According to DFT-r2SCAN, LaNi2Al5 (Immm) has a work of adhesion at the interface with Mg(0001) calculated with the r2SCAN functional of 1.53 J m-2.

At the r2SCAN+rVV10 with HSE06 band edges level, AgInSe2(110) (I-42d) on top of RbH(100) (Fm-3m), coincidence cell 3 shows a valence band discontinuity ΔEv (positive if higher in AgInSe2) of -0.411 eV and a conduction band discontinuity ΔEc (positive if higher in AgInSe2) of -3.43 eV.

At the r2SCAN+rVV10 level, TiAl(001) (P4/mmm)/LaInO3(100) (Pnma) shows a shortest distance across the interface of 2.12 Å and an interface dipole potential step ΔV of 1.94 eV.

At the r2SCAN+rVV10 level, NbN(100) (Fm-3m)/CuI(110) (F-43m) shows a shortest distance across the interface of 1.93 Å and an interface dipole potential step ΔV of -0.798 eV.